Simulation summary

| crystal | symmetry | case | method | result |
|---|---|---|---|---|
| Br6 Li4 Mg1 | Cc, #9 | - | r2SCAN+rVV10 | mean atoms-in-molecules (AIM) charge on Li 0.90 e; mean atoms-in-molecules (AIM) charge on Mg 1.69 e; mean atoms-in-molecules (AIM) charge on Br -0.88 e |
| Au7GaBi2 | P-4m2 | - | r2SCAN | Fermi-level DOS projected onto Au 5d orbitals (per eV per Au atom) 0.090; Fermi-level DOS projected onto Ga 4s orbitals (per eV per Ga atom) 0.15; Fermi-level DOS projected onto Ga 4p orbitals (per eV per Ga atom) 0.33; Fermi-level DOS projected onto Bi 6s orbitals (per eV per Bi atom) 0.009; Fermi-level DOS projected onto Bi 6p orbitals (per eV per Bi atom) 0.68 |
| Co3 Mn1 N4 | I-42m, #121 | - | r2SCAN | Fermi-level DOS projected onto Co 3d orbitals (per eV per Co atom) 0.44; Fermi-level DOS projected onto Mn 3d orbitals (per eV per Mn atom) 0.29; Fermi-level DOS projected onto N 2p orbitals (per eV per N atom) 0.18 |
| Ho1 I1 S1 | Pmmn, #59 | - | r2SCAN+rVV10 | magnitude of the I quadrupole coupling constant 189 MHz; highest NQR transition frequency for I 56.5 MHz |
| Ir3 Mn1 | Pmm2, #25 | - | r2SCAN + spin-orbit coupling | magnetocrystalline anisotropy K 8.42 MJ/m³; magnetocrystalline anisotropy (MCA) 2.9 meV per magnetic atom |
| Ba3 Gd1 S6 Sc1 | R-3c, #167 | - | r2SCAN+rVV10 | VBM offset between the two spin channels 0.06 eV; opposite-spin conduction band edge above the CBM 0.20 eV |
| Ni1 O4 U1 | Imma, #74 | - | r2SCAN+U | b-axis hole effective mass 2.4 m0; m_h* along c 2.6 m0; hole mass along the a-axis 11 m0 |
| Ba5YS6 | C2/m | - | r2SCAN+rVV10 | volume-specific absorption cross-section σ_abs/V of a small sphere in H₂O (400–700 nm) 0.49 μm²/μm³; volume-specific absorption cross-section σ_abs/V of a small sphere in H₂O (700–1350 nm) 12 μm²/μm³ |
| Sn3 Ti2 Zr3 | P6_3/mcm, #193 | - | r2SCAN | closest Ti–Ti contact distance 2.80 angstrom; shortest Ti–Sn bond length 2.90 angstrom; shortest Zr–Sn bond length 2.91 angstrom |
| Hf2PdGa | P4/mmm | - | r2SCAN | plasma frequency 4.40 eV; r.m.s. Fermi speed 4.67 ×10⁵ m/s; ρ_0 × λ 12.6 ×10⁻¹⁶ Ω m²; lowest free-carrier plasma energy 3.90 eV; maximum plasma frequency 4.63 eV; figure of merit ρλ along the optimal transport axis 11.2 ×10⁻¹⁶ Ω m² |
| In1 Pt1 Rh2 Sc4 | R-3m, #166 | - | r2SCAN | volume-specific absorption cross-section σ_abs/V of a small sphere in H₂O (400–700 nm) 22 μm²/μm³; volume-specific absorption cross-section σ_abs/V of a small sphere in H₂O (700–1350 nm) 7.4 μm²/μm³ |
| Al1 La1 Mg1 | P-62m, #189 | - | r2SCAN | real dielectric function ε_1(633 nm) -9.3; imaginary part of the dielectric function at 633 nm 25 |
| chalcopyrite ZnSiSb2 | - | - | r2SCAN+rVV10 shifted to the HSE06 gap | ordinary-ray index of refraction at a wavelength of 589 nm 5.26; n_c(589 nm) 5.39 |
| La1 Mg5 | P6/mmm, #191 | - | r2SCAN | volume-specific absorption cross-section σ_abs/V of a small sphere in H₂O (400–700 nm) 18 μm²/μm³; volume-specific absorption cross-section σ_abs/V of a small sphere in H₂O (700–1350 nm) 3.9 μm²/μm³ |
| Fe3 Pt3 Rh2 | Immm, #71 | - | r2SCAN | μ_0M_s 1.27 T; spin polarization at the Fermi level -38 % |
| B4 Gd2 O9 | P-1, #2 | - | r2SCAN | oxygen 2p occupation number per atom 4.9; mean energy of the filled oxygen 2p states measured from the valence band edge -2.94 eV |
| C1 Ge2 V2 Y2 | I4/mmm, #139 | - | r2SCAN | DOS at E_F 0.55 per eV per atom |
| I2 S1 Yb2 | R-3m, #166 | - | r2SCAN+rVV10 | calculated bandgap 0.12 eV |
| Cu2 F8 Sb1 | C2/m, #12 | - | r2SCAN+U | Fermi-level DOS projected onto Cu 3d orbitals (per eV per Cu atom) 0.71; Fermi-level DOS projected onto Sb 5s orbitals (per eV per Sb atom) 0.015; Fermi-level DOS projected onto Sb 5p orbitals (per eV per Sb atom) 0.003; Fermi-level DOS projected onto F 2p orbitals (per eV per F atom) 0.030 |
| V8MoRu2 | C2/m | - | r2SCAN | shear modulus of elasticity 89.0 GPa; elastic modulus 237 GPa; Poisson's ratio ν 0.33; D_calc 7.96 g cm⁻³; bulk modulus 234 GPa; elastic anisotropy index Aᵁ 0.58 |
| Al1 Cu1 Zn2 | Pmmn, #59 | - | r2SCAN | intensity reflection coefficient at 450 nm 77 %; intensity reflection coefficient at 550 nm 72 %; intensity reflection coefficient at 633 nm 71 %; intensity reflection coefficient at 650 nm 70 % |
| Mo2 S1 Se2 Te1 | P3m1, #156 | - | r2SCAN+rVV10 | interband transition threshold 1.07 eV; total solar absorptance of an opaque surface 59 %; visible light transmittance of a 10 nm film 28 %; hyperbolic bandwidth 0.00 eV; average interband ε₂ between 800 and 2500 nm 1.5 |
| Nb2 Pd6 Pt1 | C2/m, #12 | - | r2SCAN | avg. Bader vol. (Nb) 12.7 Å3; avg. Bader vol. (Pd) 15.9 Å3; avg. Bader vol. (Pt) 17.7 Å3 |
| Mg5Se4S | Immm | - | r2SCAN | band gap pressure coefficient 26.3 meV/GPa; calculated volumetric deformation potential of the energy gap -1.80 eV; calculated rate of change of the minimum vertical gap with the natural logarithm of volume -1.83 eV; bulk modulus 68.5 GPa |
| C22H12N2 | P21/c | - | r2SCAN+rVV10 shifted to the HSE06 gap | calculated E_onset − E_g 0.28 eV; direct absorption edge (α = 10 μm⁻¹) 2.66 eV; linear absorption coefficient (direct transitions, 589 nm) 0.00 per μm; ideal solar cell efficiency η (thickness L = 0.5 μm, direct absorption) 8.1 % |
| Ta6NbW | Cmmm | - | r2SCAN | electric field gradient (EFG) V_zz at niobium nuclei -0.76 ×10²¹ V/m²; Nb-site field-gradient asymmetry parameter 0.44; magnitude of the Nb quadrupole coupling constant 5.89 MHz; highest NQR transition frequency for Nb 0.967 MHz; electric field gradient (EFG) V_zz at tungsten nuclei 1.93 ×10²¹ V/m²; W-site field-gradient asymmetry parameter 0.28 |
| Ag1 S2 Se6 Ta4 | C2/m, #12 | - | r2SCAN+rVV10 | silver 4d occupation number per atom 9.8; silver 4d band centre (filled states only, Fermi level at zero) -4.15 eV; tantalum 5d occupation number per atom 3.9; selenium 4p occupation number per atom 4.4; selenium 4p band centre (filled states only, Fermi level at zero) -3.46 eV; sulfur 3p occupation number per atom 4.4 |
| YBi2O4Br | P4/mmm | - | r2SCAN | energy offset between the first and second valence bands 0.70 eV |
| In1 Mg1 Pt4 Sc2 | P4/mmm, #123 | - | r2SCAN | volume-specific absorption cross-section σ_abs/V of a small sphere in H₂O (400–700 nm) 30 μm²/μm³; volume-specific absorption cross-section σ_abs/V of a small sphere in H₂O (700–1350 nm) 3.1 μm²/μm³ |
| K3Tl3CdF8 | R-3m | - | r2SCAN | cadmium 4d occupation number per atom 10; mean energy of the filled cadmium 4d states measured from the valence band edge -5.68 eV; fluorine 2p occupation number per atom 5.7; mean energy of the filled fluorine 2p states measured from the valence band edge -2.13 eV |
| Co1 Pt1 Ti1 Zn1 | F-43m, #216 | - | r2SCAN | real dielectric function ε_1(633 nm) 13; imaginary part of the dielectric function at 633 nm 26 |
| Ca2Ru2Ga3 | C2/m | 99Ru Mössbauer spectrum | r2SCAN | chemical isomer shift of Ru relative to ruthenium metal -0.30 mm/s; quadrupole coupling eQV_zz at the Ru site -0.81 mm/s; electric field gradient (EFG) V_zz at ruthenium nuclei -10.4 ×10²¹ V/m²; Ru-site field-gradient asymmetry parameter 0.42 |